DFT results

| Crystal | Symmetry | System | Theory | Remark | Result |
|---|---|---|---|---|---|
| 4H-SiC | P63mc | interstitial Ir, in its lowest form at each charge | r²SCAN | not checked against measurements | relaxation volume (charge state +1, electron reservoir at the VBM) 21.4 Å³; defect relaxation volume in charge state +1 at EF = E_CBM 21.7 Å³; strain derivative of the defect formation energy, dE_f/dε, for biaxial tension in the (001) plane, q = +1, EF at the VBM -560 meV/%; strain derivative of the defect formation energy for uniaxial stress along [100] (tensile strain positive), charge state +1, EF at the VBM, minimum over defect orientations -234 meV/%; max ∂E_form/∂ε for [100] uniaxial stress, tension positive, maximum taken over orientations, charge state q = +1, εF = VBM -220 meV/% |
| monoclinic HfO₂ | - | Liᵢ–Al_Hf, in its lowest form at each charge | DD-r2SCAN | not checked against measurements | relaxation volume in charge state 0 -2.5 Å³; dE_f/dε for biaxial strain in the (001) plane, tension positive, q = 0 159 meV/%; strain coefficient of the formation energy for uniaxial stress along [100], tension positive, charge state q = 0 20 meV/% |
| diamond cubic Si | Fd3̄m | Hᵢ–Cᵢ, in its lowest form at each charge | HSE06 | - | relaxation volume (charge state -1, electron reservoir at the VBM) 5.9 Å³; defect relaxation volume in charge state -1 at EF = E_CBM 8.8 Å³; lower bound over defect orientations of the formation energy change per unit tensile biaxial strain in the (001) plane, charge -1, Fermi level at VBM -139 meV/%; upper bound over defect orientations of the formation energy change per unit tensile biaxial strain in the (001) plane, charge -1, Fermi level at VBM 131 meV/%; strain derivative of the defect formation energy for uniaxial stress along [110] (tensile strain positive), charge state -1, EF at the VBM, minimum over defect orientations -76 meV/%; max ∂E_form/∂ε for [110] uniaxial stress, tension positive, maximum taken over orientations, charge state q = -1, εF = VBM 108 meV/% |